First-principles data

BiCdLi2MgSb (space group Pmm2, No. 25), shear strain of +5.4% between the [001] and [100] directions | DFT-HSE06 | computed energy band gap 0.82 eV